LDA gives TiCuAl2 (#119) a density of states N(E) averaged over approximately E_F ± 0.2 eV of 0.730 states/eV per atom and an average Fermi velocity of 3.756 10⁵ m/s.

HSE06 gives Sc2RuMg2 (#139) a density of states N(E) averaged over approximately E_F ± 0.2 eV of 0.369 states/eV per atom.

HSE06 predicts that Ta4MoPd (P4/mmm) has a density of states N(E) averaged over approximately E_F ± 0.2 eV of 0.732 states/eV per atom.

optPBE-vdW gives HfSn2 (Cmcm) a density of states N(E) averaged over approximately E_F ± 0.2 eV of 0.391 states/eV per atom.

r²SCAN predicts that ScRhAu2 (P4/mmm) (-1.5% uniaxial strain along [110]) has a density of states N(E) averaged over approximately E_F ± 0.2 eV of 0.131 states/eV per atom, an energy relative to the unstrained structure of 1.217 meV/atom and a uniaxial stress (tension positive) of -1.973 GPa.

HISS predicts that AgTeF6 (#225) ((111) plane strained biaxially by +0.8%) has a density of states N(E) averaged over approximately E_F ± 0.2 eV of 0.239 states/eV per atom, an energy relative to the unstrained structure of 0.106 meV/atom and a ⟨σ_∥⟩ (tension positive) of 0.093 GPa.

LDA gives Ti2NbN3 (#139) a density of states N(E) averaged over approximately E_F ± 0.2 eV of 0.410 states/eV per atom.

r²SCAN gives In2Ga2N3As (#25) ((010) plane strained biaxially by +3.6%) a density of states N(E) averaged over approximately E_F ± 0.2 eV of 0.123 states/eV per atom, an energy relative to the unstrained structure of 28.16 meV/atom and a ⟨σ_∥⟩ (tension positive) of 7.322 GPa.

HSE06 predicts that BiInSb2Te6 (#44) (remark: doubtful) has a density of states N(E) averaged over approximately E_F ± 0.2 eV of 0.395 states/eV per atom.

HISS gives V5Ni (Cmmm) a density of states N(E) averaged over approximately E_F ± 0.2 eV of 0.747 states/eV per atom.

PBEsol predicts that Mg3SnS4 (#123) (sheared by +1.8% between the [100] and [001] axes) has a density of states N(E) averaged over approximately E_F ± 0.2 eV of 0.023 states/eV per atom, an energy relative to the unstrained structure of 0.671 meV/atom and a shear stress τ of 0.619 GPa.

r2SCAN+SOC predicts that Zr3HfCN3 (#38) has a density of states N(E) averaged over approximately E_F ± 0.2 eV of 0.268 states/eV per atom.